Computed values

We ran rev-vdW-DF2//r2SCAN+rVV10 on the etch step *HfF5 + *O + HF(g) + HF(g) → *HfF5-F + *O-H + HF(g) (HF splitting its H-F bond over HfF5 and O, with a second HF as the proton's relay) on fluorinated monoclinic HfO2(-111), with 18.3 F per nm² (1.31 nm² cell) (remark: not checked against measurements; other bonds change too; the product isn't quite the equation's; the surface is metastable, as it has a lower form) and found that its overall reaction energy, separated reactants to separated products is 0.30 eV, its ΔE from separated reactants to adsorbed products, prior to desorption is -0.13 eV and its E_des(product) is 0.43 eV. When the reaction O-H* + Ru(PhEt)(Et-chd) → O-Ru(PhEt)(Et-chd·H)* (Ru(PhEt)(Et-chd) = (1-ethyl-1,4-cyclohexadiene)(ethylbenzene)ruthenium) on amorphous SiO2 film surface with an areal OH density of 4.1/nm² (A = 1.45 nm², P = 10 Pa) is calculated with transition-state theory on HSE06-D3(BJ)//r2SCAN+rVV10 (remark: r2SCAN+rVV10 missed its lab check on sticking probabilities; a higher saddle may lie on the way; a lower path may exist; an approximate top, which may be no true saddle; one patch of a glass that a learned potential made; the slab has a lower form), the lg(k_rev/s⁻¹), T = 250 °C is 8.3. When H3PO4-induced Si–O bond rupture in aqueous solution for the borosilicate glass model SiF3-OB(OH)2 (associative attack at 1 molar etchant, with 3 more water molecules included explicitly) is calculated with LC-ωPBE-D3(BJ)/SMD//B3LYP-D4 (remark: this method missed its lab check; in ωB97M-V/SMD it lies below a neighboring minimum, so is no barrier from that side), the free energy of the Si–O bond-forming transition state TS1 relative to the isolated reactants at 25 °C is 31.5 kJ/mol, the free energy of the third activated complex (H transfer) relative to the sum of the individual reactant free energies at 25 °C is 5.7 kJ/mol, the ΔG(isolated reactants → H-transfer TS4) at 25 °C is 18.1 kJ/mol and the Gibbs energy of the fifth transition state relative to the separated reactants (Si-O breaks and H transfer, 25 °C) is 24.7 kJ/mol. When the reaction MoOCl4 → MoOCl3* + Cl* (dissociative adsorption) on adsorbate-free Co(0001) (surface supercell of 0.84 nm²) is calculated with r2SCAN+rVV10, the q_B(reacting Mo, TS) is 1.53 e and the q_B(reacting Cl, TS) is -0.56 e. When an In atom (bonded to 5 O; 3.26 Å from the defect) at interstitial H (charge -1; as a hydroxyl; nearest metals Zn at 2.5 Å, In at 2.6 Å, In at 2.7 Å, Zn at 2.8 Å and In at 2.8 Å) in amorphous In-Zn mixed oxide with a molar In-to-Zn ratio of 1:1 is calculated with r²SCAN (remark: not checked against measurements; a learned potential made the glass; it may ionize in a larger cell; metals trap two of the electrons, and in HSE06 such forms are almost never as stable as charge +1; includes a lasting rearrangement of the glass; without the cell's charged background, about 0.2 eV higher per unit of positive charge; with the core hole its sign may differ), the initial-state contribution to the In 1s binding energy shift from the average over In atoms in the defect-free film is 0.13 eV and the initial-state indium 1s core-electron binding energy minus that of the same atom without the defect is -0.21 eV. We ran HSE on palladium substituting for gallium (PdGa) in GaN (gallium nitride) (minimum-energy configuration at every charge state) (remark: not checked against measurements) and found that its CTL (+1/0) referenced to the valence band edge, cell volume changed hydrostatically by -1.5% is 0.584 eV, its CTL (+1/0) referenced to the valence band edge, cell volume changed hydrostatically by +1.5% is 0.561 eV, its (+1/0) charge transition level above the VBM at -2% biaxial strain in the (001) plane is 0.384 eV, its (+1/0) charge transition level above the VBM at +2% biaxial strain in the (001) plane is 0.613 eV, its (+1/0) charge transition level above the VBM at -1% strain under uniaxial stress along [100], most favorable defect orientation is 0.506 eV and its (+1/0) charge transition level above the VBM at +1% strain under uniaxial stress along [100], most favorable defect orientation is 0.568 eV. We ran transition-state theory on rev-vdW-DF2//r2SCAN+rVV10 on the etch step (*Ge)3GeBr + HBr(g) → (*Ge)2GeBr2 + *GeH (HBr breaking the Ge-Ge back bond) on Ge(111) with a monolayer of Br (one on each outermost Ge atom) (in-plane cell area of 1.25 nm²) (remark: r2SCAN+rVV10 missed its lab check on barriers) and found that its log₁₀[r(1 Torr, 25 °C)/s⁻¹] for reaction from the gas phase (r per free site) is -46.3, its log₁₀[r(1 Torr, 250 °C)/s⁻¹] for reaction from the gas phase (r per free site) is -25.4, its log₁₀[r(1 Torr, 600 °C)/s⁻¹] for reaction from the gas phase (r per free site) is -14.1, its log₁₀[k(25 °C)/s⁻¹] for reaction from the adsorbed complex is -40.3 and its log₁₀[k(250 °C)/s⁻¹] for reaction from the adsorbed complex is -18.3. We ran scalar-relativistic CCSD(T) on an isolated pair of neutral Nb and Te atoms (lowest electronic state found, relative to the separate atoms) (remark: not checked against measurements) and found that its interaction energy at a separation of 0.35 Å is 8371.0 eV, its interaction energy at a separation of 0.4 Å is 5742.6 eV, its interaction energy at a separation of 0.45 Å is 4118.4 eV, its interaction energy at a separation of 0.5 Å is 3062.4 eV, its interaction energy at a separation of 0.6 Å is 1768.5 eV and its interaction energy at a separation of 0.7 Å is 1031.3 eV. We ran HSE06 on r2SCAN geometries on an O atom (bonded to 1 In and 2 Ga; 3.42 Å from the defect) at an O vacancy holding two H (charge +2; as one H on metal and a hydroxyl; the missing O was bonded to 1 In and 2 Ga; nearest metals Ga at 1.7 Å, Ga at 2.2 Å, In at 2.4 Å, In at 3.2 Å and Ga at 3.4 Å) in amorphous In-Ga mixed oxide with a molar In-to-Ga ratio of 3:1 (remark: such values missed their lab check; a learned potential made the glass; includes a lasting rearrangement of the glass) and found that its ¹⁷O quadrupole coupling constant (C_Q) is 6.28 MHz. When a Ga atom (neighbours O at 1.81, 1.85, 1.85 and 1.86 Å; nearest metal Zn at 2.69 Å; 2.07 Å from the defect) at an O vacancy (charge +2; the missing O was bonded to 3 Ga and 1 Zn; nearest metals Ga at 2.1 Å, Zn at 2.3 Å, Ga at 2.4 Å, Ga at 2.4 Å and Ga at 3.1 Å) in reduced-density amorphous InGaZnO4 (ρ = 5.53 g cm⁻³) is calculated with r²SCAN (remark: not checked against measurements; a learned potential made the glass; without the cell's charged background, about 0.2 eV higher per unit of positive charge; with the core hole its sign may differ), the initial-state contribution to the Ga 1s binding energy shift from the average over Ga atoms in the defect-free film is 0.54 eV and the initial-state gallium 1s core-electron binding energy minus that of the same atom without the defect is 0.64 eV. When HCOOH adsorbed on Ru(0001) precovered with 9.8 CO per nm² (1.02 nm² cell) is calculated with rev-vdW-DF2, the minimum bond length from adsorbed-species oxygen to surface ruthenium is 2.17 angstrom, the max. O-C bond length (adsorbate) is 1.31 angstrom, the C–H bond length in the adsorbate is 1.10 angstrom and the O–H bond length in the adsorbate is 1.00 angstrom. We ran rev-vdW-DF2 on N in place of one Si atom 5.4 Å below the Si-terminated C49-TiSi2(021) surface (axes a < c < b, N relaxes off the site) (remark: this method missed its lab check on pure metals; the real surface would probably be partly covered by its own adatoms) and found that its substitution energy of N for Si (N referenced to gas-phase NH3 minus 3/2 H2, Si to solid Si) is 2.26 eV. We ran scalar-relativistic r2SCAN on the silicon–chlorine neutral-atom pair in isolation (spin treatment: unrestricted, state: lowest found) and found that its net number of unpaired electrons at 1.5 Å is 1, its net number of unpaired electrons at 1.6 Å is 1 and its net number of unpaired electrons at 1.8 Å is 1. When an ordered monolayer of the thiol C4H10S (R-SH → RS* + ½ H2, R = butyl) on (111) face of bare silver (2-molecule cell, 3.97 molecules/nm²) is calculated with rev-vdW-DF2 (remark: this kind of calculation missed its lab check; without the metal adatoms that real thiolates bind; such changes were mostly too negative), the coating-induced work function change is -0.60 eV. We ran rev-vdW-DF2 on the decomposition of chemisorbed or physisorbed Ti(NH)Cl4 to surface-bound Ti(NH)Cl3 and Cl on N/Ti-terminated TiN(100) and found that its Ti-Cl bond length in the transition state (breaking bond) is 3.79 angstrom, its ν_imag of the transition state (magnitude, slab frozen) is 28 cm⁻¹, its transition-state net Bader charge of the adsorbate is -1.47 e and its ΔE_ZPE‡ for the forward reaction is -0.01 eV. When the gas-phase electron–RuOBr collision process yielding the RuO⁺ fragment ion, a neutral Br atom and 2 free electrons is calculated with B2GP-PLYP-D3(BJ)//ωB97X-D3(BJ) (remark: not checked against measurements; a ground state's spin is unsure), the thermodynamic threshold energy at 0 K is 11.54 eV. When F⁻ attack on SiH2(SiH3)–H (molecular model of silicon) in water with rupture of the Si–H bond (associative attack at 1 molar etchant, with 3 more water molecules included explicitly) is calculated with DLPNO-CCSD(T)/CBS//B3LYP-D4 plus ωB97M-V/SMD solvation (remark: this method missed its lab check; the change with temperature is unreliable), the log10 of the Eyring rate constant per bond (s⁻¹) at 80 °C and 1 M etchant is -6.7. When the gas-phase reaction Hf(NHtBu)(OMe)3 → Hf(OMe)3 + NHtBu is calculated with a collision-limit estimate on r2SCAN-D4//PBE0-D3(BJ) (remark: not checked against measurements), the upper-limit estimate of log10(k_∞ / s⁻¹) at T = 200 °C is -20.8, the upper-limit estimate of log10(k_∞ / s⁻¹) at T = 300 °C is -13.3 and the upper-limit estimate of log10(k_∞ / s⁻¹) at T = 400 °C is -8.1. When AbA/BcB/CaC/AcA-stacked 4-layer WSe2 (stacking order: bottom → top, anions: uppercase) is calculated with DFT-LDA (remark: not checked against measurements; the LDA lacks long-range dispersion), the interlayer binding energy per interface is 12.80 meV/Å^2. When the gas-phase dissociative electron attachment e⁻ + Ir(hfac) → Ir + hfac⁻ (hfac: hexafluoroacetylacetonato) is calculated with B2GP-PLYP-D3(BJ)//ωB97X-D3(BJ) (remark: not checked against measurements; includes a large, rough spin-orbit shift), the thermodynamic threshold energy at 0 K is -0.44 eV. We ran PBEsol on HSE06 geometries on Al on In's site in bixbyite In2O3 in Ia-3 (charge +1, spin 1/2, on the In site with 6 O at a mean 2.19 Å, about C2 symmetry, nucleus: Al with 6 O at 1.93 to 2.00 Å, part of the defect, 1.93 Å from the atom with the most spin) (remark: the isotropic part lacks core polarization) and found that its isotropic hyperfine parameter a for ²⁷Al is -23.0 MHz and its ²⁷Al anisotropic hyperfine constant b (A∥ = a + 2b) is -0.70 MHz. We ran scalar-relativistic ωB97M-V on the argon–germanium neutral-atom pair in isolation (lowest-lying state found, measured from the free-atom dissociation limit) (remark: not checked against measurements) and found that its interaction energy at a separation of 0.5 Å is 1123.1 eV, its interaction energy at a separation of 0.6 Å is 608.8 eV, its interaction energy at a separation of 0.7 Å is 356.9 eV, its interaction energy at a separation of 0.8 Å is 225.3 eV, its interaction energy at a separation of 0.9 Å is 149.1 eV and its interaction energy at a separation of 1 Å is 100.7 eV. We ran PBEsol on HSE06 geometries on W on Ga's site with added H (charge +4; 5.9 Å into the amorphous InGaZnO4 from the interface; nearest its centre are O at 1.6 Å, O at 1.8 Å and H at 2.1 Å) in a stack of a-SiO2-coated a-InGaZnO4 (model structure 2) (remark: atoms' shifts narrowly missed their lab check; one small model of the interface; includes a wider rearrangement of the stack) and found that its In 3d ΔBE due to the defect (initial state, single atom, r = 2.9 Å from the defect centre) is 0.48 eV, its O 1s ΔBE due to the defect (initial state, single atom, r = 3.2 Å from the defect centre) is 0.42 eV, its O 1s ΔBE due to the defect (initial state, single atom, r = 3.4 Å from the defect centre) is 0.60 eV, its O 1s ΔBE due to the defect (initial state, single atom, r = 3.5 Å from the defect centre) is -0.56 eV, its O 1s ΔBE due to the defect (initial state, single atom, r = 3.8 Å from the defect centre) is 0.50 eV and its In 3d ΔBE due to the defect (initial state, single atom, r = 3.9 Å from the defect centre) is 0.31 eV. When (Sc, Ta) co-doped monoclinic Hf0.5Zr0.5O2 (P21/c) with 3.12% Sc and 3.12% Ta on the cation sites (fully relaxed Hf15Zr15ScTaO64 supercell, one special quasi-random structure) is calculated with r2SCAN+rVV10 (remark: not checked against measurements), the polycrystalline bulk modulus in the Hill approximation is 180 GPa and the G_VRH is 98 GPa.